First-principles data

According to rev-vdW-DF2//r2SCAN+rVV10, aniline adsorbed on Si(111), with one Cl on each top Si atom (coverage 0.87 per nm², intact) (remark: not checked against measurements) has an adsorption energy (negative if bound) of -0.37 eV.